Simulation summary

CdAl4Sb4S in R3m, Si incorporated on the Al sublattice, Wyck. 3a, frac. coords. 0 0 0.6 | DD-RSH-CAM | ε(0/1+) − E_v: 1.43 eV | E_c − ε(0/1+): 0.02 eV
SrTiN2 in P4/nmm, H interstitial | HSE06 | ε(0/1+) − E_v: 1.96 eV | E_c − ε(0/1+): 0.00 eV